1. amorphous InGaZnO4 of low density (5.24 g/cm³), O atom (bonded to 1 Ga and 2 Zn at 1.82 to 1.97 Å), defect-free, quenched sample 7: r2SCAN with semicore states (remark: such values missed their lab check; a learned potential made the glass) quadrupole coupling C_Q of ¹⁷O 4.85 MHz